[r2SCAN+rVV10//rev-vdW-DF2] AlCl2(ads) → AlCl(ads) + Cl(ads) on Al-terminated θ-phase CuAl2(001) (remark: this method puts whole depositions too far uphill): ΔE_rxn (species adsorbed separately) = 0.35 eV
[RPBE] (41-54) twin boundary of hexagonal close-packed Ru (remark: not checked against measurements): interfacial work of separation = 3.80 J/m^2
[B3LYP-D4/C-PCM] the first transition state in the aqueous oxidation of the Si-Si bond of SiF3-SiH3 (a cluster model of silicon) by H2O2, 3 further explicit waters, etchant at 1 mol/L, multistep oxidation; at this point: Si-O forms: internuclear distance of the scissile Si–Si bond to the leaving group = 2.342 Å, magnitude of the imaginary wavenumber = 110 cm-1, incipient Si–O bond length = 2.265 Å, angle between the incoming and leaving groups at the reaction center = 83 deg
[CCSD(T)//ωB97X-D3(BJ)] gas-phase dissociative electron attachment e⁻ + GeMe3I → GeMe2I⁻ + CH3 (remark: not checked against measurements): reaction threshold energy from thermochemistry at 0 K = 1.11 eV
[rev-vdW-DF2] CH3CH2OH* on F-precovered Mo(110), 10.7 F nm⁻², slab area 1.12 × 10⁻¹⁴ cm² per cell (remark: this method missed its lab check on clean surfaces; the layer has a lower arrangement that the search missed): adsorption energy ΔE_ads (exothermic negative) = -1.27 eV, change in adsorbate binding energy from the clean surface (positive = weakened, negative = strengthened) = -0.34 eV
[LAK ΔSCF on r2SCAN geometries] amorphous In-Ga-Zn oxide (In:Ga:Zn = 2:1:2), O atom (neighbours Ga at 1.80 Å (which has 4 O), Ga at 1.89 Å (3 O), Zn at 1.95 Å (5 O); 3.0 Å from the defect) at an O vacancy holding one H (charge -1; as H on metal; the missing O was bonded to 1 In, 1 Ga and 2 Zn; nearest metals Ga at 1.5 Å, In at 1.9 Å, Zn at 2.2 Å, In at 3.0 Å and In at 3.6 Å) (remark: not checked against measurements; a learned potential made the glass; metals trap two of the electrons, and in HSE06 such forms are almost never as stable as charge +1; without the cell's charged background, about 0.2 eV higher per unit of positive charge): O 1s chemical shift in binding energy, referenced to the average of all O sites in the defect-free film = -0.13 eV
[r2SCAN+rVV10] unsupported (100) nanosheet comprising 6 cationic layers of orthorhombic Pca21-ZrO2, peroxide-type oxygen adsorption on both sides, 2 O per side per 26 Å² cell, polar c-axis (remark: not checked against measurements): average nearest-neighbour bond length in cation plane 1 counted inwards from the surface (mean of upper and lower faces) = 2.109 Å, average nearest-neighbour bond length in cation plane 2 counted inwards from the surface (mean of upper and lower faces) = 2.134 Å, average nearest-neighbour bond length in cation plane 3 counted inwards from the surface (mean of upper and lower faces) = 2.139 Å
[r2SCAN] one Sn interstitial in FSG (SiOF) with 7% F, ε_F = E_g/2, referenced to the VBM (remark: not checked against measurements; the glass is a bond-switching model): equilibrium charge state = 1 e
[r2SCAN on r2SCAN+rVV10 geometries] free-standing (100) film of 4 cation layers cut from body-centred tetragonal (P42/mnm) ZnO, hkl relative to a 5.5 Å × 5.5 Å × 3.3 Å cell, unpassivated (remark: not checked against measurements): γ_surf (mean of both faces) = 0.77 J/m^2, excess energy over wurtzite bulk (P63mc) = 279.5 meV per cation, energy of the crystal that it was cut from relative to the bulk wurtzite (P63mc) phase = 65.5 meV per cation, magnitude of the vacuum potential step across the slab = 0.01 eV
[r2SCAN] cubic CoAl [Pm-3m, no. 221], O_{i} center, p(H2O) = p(H2) = 1 bar, assuming no compound formation (remark: not checked against measurements; run without spin, though r2SCAN would give the crystal moments): log10 of the equilibrium concentration of dissolved O in atoms per host atom at 100 °C = -34.6, log10 of the equilibrium concentration of dissolved O in atoms per host atom at 400 °C = -19.8, log10 of the equilibrium concentration of dissolved O in atoms per host atom at 800 °C = -12.8
[ωB97M-V/SMD//B3LYP-D4] first transition state in the aqueous cleavage of the Si-H bond of Si(GeH3)F2-H (a cluster model of SiGe) by HF, 3 further explicit waters, etchant at 1 mol/L, associative path; at this point: Si-F forms and H transfer: WBI of the Si–H bond to the leaving group = 0.89, central Si atomic charge (IAO) = 1.35 e, leaving H atom charge (IAO) = -0.18 e, WBI(Si–F, forming) = 0.13
[transition-state theory on rev-vdW-DF2//r2SCAN+rVV10] amorphous HfO2 film surface with an areal OH density of 6.7/nm², bis(cyclopentadienyl)dimethylhafnium adsorbed on a full inhibitor layer of acetylacetone (enol) (bound by Hacac + OH* → C5H7O2* + H2O; 3.3 per nm²), 1.19 nm² of surface per supercell (remark: not checked against measurements; one patch of a glass that a learned potential made; with estimated vibrations): base-10 logarithm of the rate constant for desorption of the intact molecule in s⁻¹ at 150 °C = 12.4
[PBEsol on rescaled r2SCAN geometries] cubic Rh [Fm-3m, no. 225], bound vacancy–helium pair, He adjacent to 12 Rh, incl. vacancy formation, μ_He from He(g) (remark: not checked against measurements): solution energy E_sol excluding zero-point energy = 3.66 eV, dissolution energy with r2SCAN zero-point correction = 3.74 eV
[HSE06 ΔSCF] SiO2 on the polar planes of GaN, Ga atom (bonded to 4 N at 1.94 to 1.97 Å; 3.0 Å from the defect's centre; 5.9 Å into the GaN from the interface at the Ga face (0001) of GaN) at interstitial H (charge +1; 4.7 Å into the GaN from the interface at the Ga face (0001) of GaN) in a stack (remark: atoms' shifts narrowly missed their lab check; one small model of the interface): Ga 2p BE shift vs. the same atom without the defect = 0.38 eV
[HSE06 on r2SCAN+rVV10 geometries] 180° ferroelectric domain wall lying in the (21-30) plane of wurtzite BeO, IDB* wall with one kink per 2.5 unit cells, moving by kink propagation, -2% biaxial strain in the basal plane (remark: not checked against measurements; small changes of the gap are unreliable): theoretical band gap (of a single domain, on the supercell's k-mesh) = 9.96 eV, theoretical band gap (with the walls, on the supercell's k-mesh) = 9.97 eV, valence band edge relative to the single-domain value = -0.02 eV, conduction band edge relative to a single domain's = 0.00 eV
[PBE0-D3(BJ)/SMD//B3LYP-D4] aqueous Ge-O scission with HCl as the etching species (Ge(OH)F2-OGe(OH)3 cluster for GeO2), 3 extra explicit H2O, [preassociated etchant] = 1 M, associative mechanism (remark: this method missed its lab check): activation free energy at 25 °C (largest rise from the reactants or any earlier minimum) = 31.5 kJ mol⁻¹, lg(k/s⁻¹) per bond from Eyring theory at 25 °C and c(preassociated etchant) = 1 mol/L = 7.3